Ge<sub>2</sub>O<sub>6</sub>Ti in C2/c by GW (G0W0@r2SCAN) -> calculated smallest direct gap 6.03 eV, quasiparticle renormalization factor Z at the VBM 0.76, quasiparticle renormalization factor Z at the CBM 0.75, calculated band gap including spin-orbit coupling 5.98 eV, calculated spin-orbit-corrected direct band-gap energy 6.03 eV
Co<sub>5</sub>MgO<sub>28</sub>P<sub>8</sub> in P-1 by r2SCAN+U -> closest P–O contact distance 1.46 angstrom, closest Co–O contact distance 1.82 angstrom, closest Mg–O contact distance 1.95 angstrom
Ba<sub>2</sub>MgPd<sub>4</sub>Sn<sub>3</sub> intermetallic in P-4m2, 119Sn Mössbauer spectroscopy by r²SCAN -> site-averaged isomer shift δ<sub>IS</sub> (CaSnO<sub>3</sub> or SnO<sub>2</sub> reference) 1.88 mm/s
rhombohedral RbK2Ag3Bi2 in R-3m by r2SCAN+rVV10 -> ratio of bulk to shear moduli (K/G) 1.80, longitudinal acoustic velocity 2.55 km s⁻¹, S-wave velocity V<sub>S</sub> 1.44 km s⁻¹, average sound velocity 1.60 km s⁻¹, θ<sub>Debye</sub> 151 K, κ<sub>L</sub>,min 0.30 W/m-K
TmAsS in Pnma by r²SCAN -> nearest-neighbour spacing d(As–As) 2.53 angstrom, closest Tm–S contact distance 2.76 angstrom
CdSnBi<sub>2</sub> intermetallic in I-42d by r2SCAN+rVV10 -> DOS-weighted average of E − E<sub>F</sub> over occupied Bi 6s states -11.12 eV, per-atom electron population of the occupied Bi(6p) states 3.7, DOS-weighted average of E − E<sub>F</sub> over occupied Bi 6p states -2.42 eV
Mg2Ni3Ge2 in R3m by r²SCAN -> average net Bader charge per Mg atom 1.60 e, average net Bader charge per Ni atom -0.69 e, average net Bader charge per Ge atom -0.57 e
Cs2NiCo3F12 in C2/m by HSE -> calculated smallest direct gap 2.18 eV
Li<sub>2</sub>O<sub>3</sub>Po in Cmme by r2SCAN+rVV10 -> closest Li–O contact distance 1.95 angstrom, closest Po–O contact distance 1.97 angstrom
C<sub>10</sub>H<sub>15</sub>Br<sub>2</sub>Cl<sub>3</sub>O in P2<sub>1</sub> by HSE -> calculated electronic band gap 5.26 eV
Nb<sub>5</sub>Ga<sub>2</sub>Sn intermetallic in Fmmm by r²SCAN -> imaginary part of the interband dielectric function at 0.5 eV 69, imaginary part of the interband dielectric function at 0.75 eV 42, imaginary part of the interband dielectric function at 1 eV 36, imaginary part of the interband dielectric function at 1.25 eV 30, imaginary part of the interband dielectric function at 1.5 eV 28, imaginary part of the interband dielectric function at 2 eV 23
orthorhombic RbDy2CuSeS3 in Cmcm by r²SCAN -> energy separation between the two highest valence bands 0.13 eV